DFT results

wurtzite gallium nitride, $\mathrm{Fe_{Ga}}$, charge -1, spin 2, about Cs symmetry, nucleus: Ga with 4 N at 1.90 to 1.96 Å, 3.19 Å from the atom with the most spin, mean of 2 alike
functional: HSE06 hybrid DFT
remark: the isotropic part lacks core polarization
principal value of A(⁶⁹Ga) closest to zero: 2.25 MHz
gallium-69 hyperfine parameter along the principal axis of second-strongest coupling: 2.97 MHz
gallium-69 hyperfine parameter along the principal axis of strongest coupling: 4.07 MHz

β-gallium oxide, $\mathrm{Mg_{Ga}}$–$\mathrm{H_{i}}$ complex, charge +1, spin 1/2, on the Ga site with 6 O at a mean 2.00 Å, about C1 symmetry, nucleus: Ga with 4 O at 1.80 to 1.92 Å, 1.92 Å from the atom with the most spin
functional: HSE06 hybrid DFT
remark: the isotropic part lacks core polarization
principal value of A(⁶⁹Ga) closest to zero: -71.8 MHz
gallium-69 hyperfine parameter along the principal axis of second-strongest coupling: -76.8 MHz
gallium-69 hyperfine parameter along the principal axis of strongest coupling: -79.9 MHz